r²SCAN predicts that Cu at the (11-24)[1-100] symmetric tilt boundary in hexagonal close-packed Ru (solute in place of Ru, solute density per area 1.55 nm⁻²) has a nearest-neighbour Cu–Ru spacing (minimum) of 2.72 Å, a q_Bader(Cu solute) of 0.07 e and an additional expansion perpendicular to the boundary plane vs. the clean boundary of -0.01 Å.